Calculated properties

compound; space group; system; functional; remark; result
nickel silicide (NiSi2); Fm-3m, cubic; (001) single crystal, transport along [110], fully diffuse surface scattering (p = 0); r²SCAN + a Boltzmann size-effect model; "not checked against measurements; its bulk resistivity comes from a calculation that missed its lab check"; "thin-film resistivity at 295 K (5 nm thick) 21.9 μΩ cm; thin-film resistivity at 295 K (10 nm thick) 17.2 μΩ cm; thin-film resistivity at 295 K (20 nm thick) 14.4 μΩ cm"
gas-phase ion-pair formation e⁻ + Zr(MeCp)Me → ZrMe⁺ + MeCp⁻ + e⁻; -; -; r²SCAN-D4//ωB97X-D3(BJ); not checked against measurements; thermochemical threshold energy at 0 K 9.04 eV
adsorbate-free Co(0001); -; "F atom (in F5Mo; bonded to Mo, and to Co of the surface; one of 2 alike) of the adsorbed product of the step MoF6 → MoF5* + F*, adsorbed at an areal density of 1.19/nm²"; r²SCAN ΔSCF on r²SCAN+rVV10 geometries; "not checked against measurements; the product may have lower forms"; "core-level F 1s binding-energy shift (relative to F bonded to Mo in gaseous MoF6, after adding the adsorbate-free surface's work function) -4.23 eV; initial-state part of the F 1s shift (relative to F bonded to Mo in gaseous MoF6, after adding the adsorbate-free surface's work function) -1.58 eV; final-state (screening) part of the F 1s shift (relative to F bonded to Mo in gaseous MoF6, after adding the adsorbate-free surface's work function) -2.65 eV"
bulk InF3; R-3c; etch reaction InF3(s) + 2 CH4(g) → InF(CH3)2(g) + 2 HF(g); ωB97M-V//r²SCAN+rVV10; only r2SCAN+rVV10 has a lab check's verdict; overall reaction energy per atom removed 4.70 eV
CCHO(a) → HCO(a) + C(a) on the iridium (111) surface; -; -; r²SCAN+rVV10//rev-vdW-DF2; the same calculation in rev-vdW-DF2 missed its lab check; activation barrier from the adsorbed reactant 0.54 eV
dissociative (e,2e) ionization of gas-phase Sb(CF3) to Sb⁺ and neutral CF3; -; -; CCSD(T)//ωB97X-D3(BJ); "not checked against measurements; an atom's spin-orbit lowering may be too small"; thermochemical threshold energy at 0 K 10.68 eV
amorphous In-Ga-Zn oxide (In:Ga:Zn = 1:3:6); -; "O atom (bonded to 1 In, 2 Ga and 1 Zn; 3.65 Å from the defect) at an O vacancy (charge +2; the missing O was bonded to 1 Ga and 3 Zn; nearest metals Zn at 2.1 Å, Zn at 2.4 Å, Ga at 2.5 Å, Ga at 2.9 Å and Zn at 3.2 Å)"; r²SCAN; "such values missed their lab check; a learned potential made the glass; the structure isn't a minimum in HSE06; includes a lasting rearrangement of the glass"; "quadrupole coupling C_Q of ¹⁷O -3.55 MHz; field-gradient asymmetry η 0.79"
the gas-phase dissociative electron attachment e⁻ + SiF4(NMe3) → SiF4⁻ + NMe3; -; -; ωB97M-V//ωB97X-D3(BJ); not checked against measurements; thermochemical threshold energy at 0 K 0.89 eV